Task: estimate the r2SCAN meta-GGA result for ScAm2TaO6 [P21/c].
Answer: mean net atomic charge of Sc from Bader analysis 2.05 e, mean net atomic charge of Am from Bader analysis 1.66 e, mean net atomic charge of Ta from Bader analysis 2.87 e and mean net atomic charge of O from Bader analysis -1.37 e